Simulation summary

formula, symmetry, case, method, calculated VBM–CBM gap [eV]
Hf2PdIr, Fm-3m, on the lattice of Hf2MnIr, PBEsol, 0.00
trigonal ordered Mg0.5Cd0.5S, "P3m1, no. 156", [1-100] axis strained uniaxially by -3%, BEEF-vdW, 1.92